Within transition-state theory on rev-vdW-DF2//r2SCAN+rVV10 (no better than guessing on published processes), the initial uptake of methylsilane with no inhibitor on clean Si(100)-p(2×2) with buckled dimers vs. amorphous HfO2 with 6.7 OH/nm² (precursor supplied at 10 Pa) (remark: this method missed its lab check on sticking probabilities; first steps on ideal surfaces, not a film's selectivity; one patch of a glass that a learned potential made; the limits are for a further step that takes 1 s or no time; this approach missed its lab check on selectivity; uptake on bare Si may be too low) is found to have a decadic logarithm of the rate of uptake on adsorbate-free Si normalised to that on HfO2 (lower bound, 600 °C) of 1.1 and an upper limit of the log10 uptake rate ratio, bare Si vs. HfO2, at 600 °C of 2.8.